First-principles data

Calculations on MgZnSnSe4 [No. 82] with r2SCAN and r2SCAN+rVV10 yield a static εr of 9.2.
Calculations on Mg(HSO4)2 [No. 14] with DFT (r2SCAN) yield a static εr of 4.6.
Calculations on Pb2SiS4 [No. 14] with DFT (r2SCAN) yield a static εr of 31.6.
With r2SCAN and HSE06, we obtain for Ba2CuO2F2 [No. 139] a static εr of 12.2.
With DFT (r2SCAN), we obtain for Mg2OSe [No. 59] a static εr of 14.1.
With r2SCAN and r2SCAN+rVV10, we obtain for SrCa4Se5 [C2/m] a static εr of 10.8.
With DFT (r2SCAN), we obtain for KAg3Se2 [No. 12] a static εr of 24.3.
With r2SCAN+U and HSE06, we obtain for MgZnNiTi3O9 [No. 143] a static εr of 19.1.
With DFT (r2SCAN), we obtain for gamma-P3N5 [Imm2] a static εr of 9.6. When P3N5 (amorphous) is measured, the static permittivity is 4.4 (film, 298 K, plasma-deposited, independent of frequency).
Calculations on Sr4Zr3TiO12 [No. 2] with DFT (r2SCAN) yield a static εr of 136.0.
With r2SCAN+U and HSE06, we obtain for Ba2InMoO6 [I4/mmm] a static εr of 26.4.
Calculations on K4UO2(PO4)2 [No. 137] with DFT (r2SCAN) yield a static εr of 7.8.